DFT results

Q: What does DFT-PBEsol give for GdScO$_3$ perovskite ((111) film at 0% biaxial strain, space group P21/c) (remark: not checked against measurements; functionals give different space groups)?
A: The strain energy relative to the stress-free cell is 29.9 meV per formula unit and the mean in-plane stress (positive if tensile) is 2.8 GPa.